DFT results

We ran r2SCAN meta-GGA on an In atom (bonded to 5 O at 2.07 to 2.22 Å) in low-density amorphous InGaZnO4 (5.53 g/cm³) (quenched, defect-free, sample ID 3) (remark: such values missed their lab check, which had only other elements; a learned potential made the glass) and found that its ¹¹⁵In NMR quadrupolar coupling parameter C_Q is -119 MHz and its EFG asymmetry parameter η is 0.64.